First-principles data

| compound | theory | energy relative to the octahedral (1T) structure [meV/atom] |
|---|---|---|
| 2H-CrSe2 | rev-vdW-DF2 | -45.45 |